Calculated properties

At the HISS level, nitrogen on the oxygen site in anatase (titanium dioxide) (overall spin moment 1 μB when the defect charge is +2, 0 μB when it is +1, metastable arrangement when it is +1) (remark: one charge is never the lowest (negative U); it has rearranged away from the named sites; a lower electronic state was found; the host also self-traps holes; such values missed their lab check) shows a vertical emission energy if radiative (hole capture at charge +1) of 1.99 eV.
At the hybrid DFT (HSE06) level, the complex formed by titanium on the hafnium site and silicon on the hafnium site in zircon-type hafnium silicate (charge-state-specific ground-state geometry) (remark: not checked against measurements) shows a transition level above valence band (0/-1) of 3.62 eV, a pressure coefficient of the transition level's height above the valence band (0/-1) of 33 meV/GPa and a pressure coefficient of the transition level's depth below the conduction band (0/-1) of -9 meV/GPa.
According to r2SCAN ΔSCF on r2SCAN+rVV10 geometries, a C atom (in C2H3O2; bonded to 2 O and C) of the adsorbed product of the step OH* + AcOH → OAc* + H2O on (0001) face of wurtzite-structure ZnO after hydroxylation, carrying 5.6 OH bridges per nm² (surface coverage 0.92 nm⁻²) (remark: the slab has an unscreened polarization field; the slab's own field lowers the top's lines by roughly 0.2 eV against the substrate's; the product may have lower forms; less sure, as electrons probably drifted into a level that the hole pulls down) has a core-level C 1s binding energy (from the vacuum level of the adsorbate-free surface, calibrated to one measured line) of 291.80 eV.
At the r2SCAN on HSE06 geometries level, manganese on the boron site in cubic boron nitride (charge 0, spin 2, about D2d symmetry, nucleus: N with 4 B at 1.56 to 1.58 Å, 3.01 Å from the atom with the most spin, mean of 12 alike) (remark: the ground state is unsure) shows a quadrupole coupling eQVzz/h of ¹⁴N of 0.27 MHz and a net spin on the atom (in its Voronoi cell) of 0.004 electrons.
According to PBEsol on r2SCAN+rVV10 geometries, a free-standing (101) film of 6 cation layers cut from anatase (I41/amd) TiO2 (2×1 cell, bare, doped with 2 La for Ti and 1 O vacancy per 39 Å² cell, dopants in the second cation layer) (remark: not checked against measurements) has a solution energy (taking up hexagonal La2O3 and giving off rutile TiO2) of 0.490 eV per La and a change on doping in the vacuum-level step (face near the dopants minus far face) of -0.30 eV.
According to rev-vdW-DF2, free-standing 2H-MoSe2 monolayer with an Pd interstitial inside the layer (remark: the same atoms are lower as another defect; such values missed their lab check) has a transition level above valence band (0/-1) of 1.47 eV, a transition level below conduction band (0/-1) of 0.02 eV, a transition level relative to the vacuum level (0/-1) of -4.06 eV, a transition level above valence band (-1/-2) of 2.03 eV, a transition level below conduction band (-1/-2) of -0.53 eV and a transition level relative to the vacuum level (-1/-2) of -3.51 eV.
At the hybrid DFT (HSE06) level, an O interstitial near the Al2O3/GaN(0001) interface (at 3.8 Å from interface 1 into amorphous Al2O3 (GaN (0001), Ga face, against Al2O3), q = 0: bonded to 2 Al + 1 O, q = -2: bonded to 3 Al) (remark: one site in one model; a metastable level; this method missed its lab check) shows a transition level above valence band of GaN (0/-1) of 1.36 eV, a transition level below conduction band of GaN (0/-1) of 1.85 eV, a transition level above valence band of amorphous Al2O3 (0/-1) of 2.18 eV, a transition level below conduction band of amorphous Al2O3 (0/-1) of 3.26 eV, a transition level above valence band of GaN (-1/-2) of 0.69 eV and a transition level below conduction band of GaN (-1/-2) of 2.52 eV.
According to r2SCAN on HSE06 geometries, the complex formed by silicon on the lanthanum site and germanium on the lanthanum site in hexagonal lanthanum oxide (charge +1, spin 1/2, about C1 symmetry, nucleus: O with 1 Ge at 1.87 Å and 5 La at 2.76 to 3.01 Å, 1.87 Å from the atom with the most spin) (remark: this charge is never the stable one) has a quadrupole coupling eQVzz/h of ¹⁷O of -4.55 MHz and a net spin on the atom (in its Voronoi cell) of 0.136 electrons.
According to RPBE//r2SCAN+rVV10, the reaction HF(g) → HF(surface, split or whole) on initially clean rutile SnO2(110) with 3.1 adsorbed HF molecules per nm² (periodic surface cell, 1.29 nm² in area) (remark: not checked against measurements; sensitive to the slab's thickness) has a mean reaction energy (from zero up to this coverage) of -1.40 eV and a mean reaction energy (from 2.3 per nm² up to this coverage) of -1.16 eV.
At the LAK ΔSCF on r2SCAN geometries level, an In atom (with a share of the trapped electrons; neighbours O at 2.13, 2.17 and 2.25 Å; nearest metal In at 2.95 Å; 1.88 Å from the defect) at an O vacancy with one H 3.5 Å away (charge -1; as H on metal; the missing O was bonded to 3 In and 1 Zn; the metals nearest to the vacant site are In at 1.9 Å, In at 2.2 Å, In at 2.2 Å, In at 2.4 Å and Zn at 2.9 Å) in amorphous oxide with a metal composition of In:Ga:Zn = 4:2:3 (remark: not checked against measurements; a learned potential made the glass; it may ionize in a larger cell; metals trap two of the electrons, and in HSE06 such forms are almost never as stable as charge +1; without the cell's charged background, about 0.2 eV higher per unit of positive charge) shows a core-level In 3d binding-energy shift (relative to its element's mean in the defect-free film) of -0.51 eV.
According to optB88-vdW//rev-vdW-DF2, CH3CH2CH2CH adsorbed on the Ir(100) surface (remark: the same calculation in rev-vdW-DF2 missed its lab check) has a formation energy (against CH4(g) and H2(g)) of 1.87 eV.
According to DFT (PBEsol), the band of the bend of OH bonded to Si (mixed with the Si-O stretch of OH bonded to Si; motion of the slab's own bonds; the higher in wavenumber of 2 such; 4 modes per cell) at the reacting site before the step O-SiMe3* + WF6 → O-WF5* + SiMe3F (earlier: SiMe3(NMe2) binds at O-H and loses NMe2 as HNMe2) on SiO2(101) (α-cristobalite, 4.9 single silanols/nm²) (computational cell 1.6 nm² in area) (remark: not checked against measurements) has an infrared intensity (per cell, field normal to the surface) of 47 km/mol.
At the r2SCAN+rVV10 level, the reaction O-H* + (O)2Zr(C5H5)(NMe2)* → (O)3Zr(C5H5)* + HNMe2 (later ligand exchange; following O-H* + ZrCp(NMe2)3 → O-Zr(C5H5)(NMe2)2* + HNMe2 and then O-H* + O-Zr(C5H5)(NMe2)2* → (O)2Zr(C5H5)(NMe2)* + HNMe2; the grafted Zr is bonded to three O of the surface) on hydroxylated monoclinic HfO2(001) surface bearing 7.6 bridging OH per nm² (simulation box cross-sectional area: 1.06 nm2) shows a lowest unoccupied level of the slab (after the step, with any gaseous product gone, relative to vacuum) of -2.54 eV and a change in the cell's outward dipole (after the step, with any gaseous product gone, from the surface before the step) of -0.04 e Å.
At the r2SCAN+rVV10 with HSE06 band edges level, an aluminum interstitial defect in antimonselite (antimony selenide) (remark: a lower state may be missing; a further charge may be stable) shows a highest stable charge of 3 e and a lowest stable charge of 1 e.
At the DFT (PBEsol) level, diffusive transport of chlorine in the bulk of ruthenium (remark: the same calculation in r2SCAN missed its lab check) shows an energy of the substitutional Cl above the most stable state of Cl there of 0.00 eV, an energy of the pair of substitutional Cl and a vacancy on Ru sites above the most stable state of Cl there of 1.57 eV and an energy of the Cl interstitial or interstitialcy above the most stable state of Cl there of 3.12 eV.
According to DFT (r2SCAN), vacancy-mediated indium diffusion in HfC (hafnium carbide) in Fm-3m (substituting for Hf, as a complex with a vacant Hf site) (remark: not checked against measurements; a lower resting form isn't counted; a lower path may be missing; activation energies built on it missed their lab check) has a migration barrier (in all three dimensions) of 5.39 eV and a top of the highest hop in which the guest moves (above the lowest guest-vacancy pair) of 3.09 eV.